First-principles data

Within r²SCAN, Bi2HgSrCs2 (No. 26) is found to have a crystallographic density Dx of 5.46 g/cm^3, a decomposition energy (negative if stable) of 27 meV atom⁻¹ and a cohesive energy of 2.01 eV per atom. Zn2Ag2S3 (No. 22) was studied in r2SCAN+rVV10, where its ΔEf equals -0.49 eV per atom. Within r²SCAN, AlZr3B8 (No. 191) is found to have a cell volume per atom of 9.9 Å³/atom. Ge3Sb4 (No. 11) was studied in PET-MAD, harmonic, on a structure that the potential relaxed and DFT didn't, where its MLIP-predicted lowest ω_opt(Γ) (< 0 if imaginary) equals 10 cm⁻¹, its highest zone-centre mode wavenumber from an ML force field neglecting LO/TO splitting equals 295 cm⁻¹, its lowest cell-doubling zone-boundary phonon frequency (MLIP, imaginary modes shown as negative) equals 6 cm⁻¹, its frequency of the most unstable phonon mode with a machine-learned interatomic potential (negative, or 0 if all modes are stable) equals 0 cm⁻¹, its highest phonon frequency from a machine-learned interatomic potential equals 295 cm⁻¹ and its average phonon frequency from a machine-learning interatomic potential equals 137 cm⁻¹. Within r²SCAN, RuTi2O6 (No. 113) (spin-restricted) is found to have a cell volume per atom of 10.4 Å³/atom. NbV2C2Se2 (P-3m1) was studied in r²SCAN, where its ΔEf equals -0.66 eV per atom. Within r2SCAN+U, Li8Mn3Hf4O15 (Cm) is found to have a crystallographic density Dx of 6.06 g/cm^3 and a decomposition energy (negative if stable) of 49 meV atom⁻¹. Ge2Se3 (No. 166) was studied in rev-vdW-DF2, where its net magnetic moment μ equals 0.00 μB/atom. Within r²SCAN, Zn3Ba3N4 (No. 2) is found to have a cell volume per atom of 20.8 Å³/atom. GaTi2Si (No. 38) was studied in r²SCAN, where its net magnetic moment μ equals 0.00 μB/atom. Within r2SCAN+U, Fe2W2O9 (R-3c) is found to have a cell volume per atom of 10.9 Å³/atom. Within r²SCAN, GeTeS (P21/c) is found to have a cell volume per atom of 31.4 Å³/atom.